First-principles data

DFT (PBEsol) run on CoB(001) surface (Pnma), 5.8 Å film finished: workfunction = 5.18 eV
DFT (LDA) run on TiO2(B), (001)-oriented surface, 12.5 Å film finished: electron affinity χ = 4.83 eV [experimental value: TiO2 (rutile, P42/mnm): electron affinity 4 eV]
DFT (LDA) run on Cu3In2AlO6(010) surface (C2/m), 4.8 Å film finished: electron affinity χ = 4.50 eV
DFT (PBE) run on CaGeSi(11-20) surface (R3m), 3.9 Å film (remark: doubtful) finished: electron affinity χ = 2.93 eV